Simulation summary

- Ge2 Pd2 Tb1 (space group I4/mmm, no. 139): r²SCAN absorption cross section per unit volume of a small sphere in water from 400 to 700 nm 24 μm²/μm³, absorption cross section per unit volume of a small sphere in water from 700 to 1350 nm 6.6 μm²/μm³
- Ag1 Ba1 Ge2 Zn1 (space group I-4m2, no. 119): r²SCAN mean imaginary dielectric constant ε₂ due to interband transitions at wavelengths of 800 to 2500 nm 15